At the DFT (r2SCAN) level, a neutral P-on-In antisite defect (P_In) (site 1 of 4) in GaIn4P3As2 (Cm) (30-atom cell) (remark: doubtful) shows a total magnetic moment per cell of 0.124 μ_B and a max. atomic spin moment m_s of 0.021 μ_B.
According to PBE0, Pb substituting for In (site 2 of 3) in In3Al2N5 (R3m) (1 in 12) (remark: doubtful) has a total magnetic moment per cell of 0.250 μ_B and a max. atomic spin moment m_s of 0.088 μ_B.